Calculated properties

Crystal & System & Method & Remark & Log10 of the rate of crossing the barrier in s⁻¹ (from the gas at 1 Torr, per free site, 25 °C) & Log10 of the rate of crossing the barrier in s⁻¹ (from the gas at 1 Torr, per free site, 250 °C) & Log10 of the rate of crossing the barrier in s⁻¹ (from the gas at 1 Torr, per free site, 600 °C) & Log10 of the rate constant of crossing the barrier in s⁻¹ (from the adsorbed state, 25 °C) & Log10 of the rate constant of crossing the barrier in s⁻¹ (from the adsorbed state, 250 °C) & Log10 of the rate constant of crossing the barrier in s⁻¹ (from the adsorbed state, 600 °C) \\
\hline
α-quartz SiO2(10-10) with 7.6 × 10¹⁴ vicinal silanols cm⁻² & etch step (*O)2Si(OH)2 + H2O(g) → (*O)Si(OH)3 + *OH (H2O breaking the Si-O back bond, with a neighbouring group of the surface as the proton's relay; once the site has reacted with 1 H2O), A_cell = 1.31 nm² & transition-state theory on HSE06-D3(BJ)//r2SCAN+rVV10 & r2SCAN+rVV10 missed its lab check on barriers; a higher saddle may lie on the way & -17.5 & -9.7 & -5.4 & -16.9 & -4.8 & 1.7 \\